Calculated properties

| formula | space group | system | functional | remark | result |
|---|---|---|---|---|---|
| CuZr4P | #124 | sulfur incorporated on the phosphorus sublattice, 1 in 4 | HSE06 | - | N(E) within ~0.4 eV of EF 0.644 states/eV per atom |
| Ba2As | #62 | neutral barium vacancy defect (9-fold site), 24-atom cell | PBEsol | - | N(E) within ~0.4 eV of EF 0.866 states/eV per atom |
| Ag4Pt7 | #12 | (100) facet, 8.9 Å film | HSE06 | - | N(E) within ~0.2 eV of EF 0.625 states/eV per atom |
| TaW4Al6 | Amm2 | - | EAM (force field) | - | highest Γ-point phonon frequency of the simulation cell 304.2 cm-1 |
| MgCuP | P63mc | - | sX-LDA | - | calculated direct gap Eg,dir 0.952 eV |
| Ti5GeSb2 | #140 | (101) facet, 9.2 Å film | PBEsol | - | surface energy per unit area 1.67 J m-2 |
| CoRu3NbTi3 | #38 | - | SOGGA | - | N(E) within ~0.4 eV of EF 0.646 states/eV per atom; spin polarization near the Fermi level 17.24 %; largest on-site spin moment 1.221 μ_B |
| CoC4N2H4Cl2 | - | arsenic incorporated on the carbon sublattice in a sheet, 1 in 8 | PBEsol | doubtful | workfunction 4.40 eV |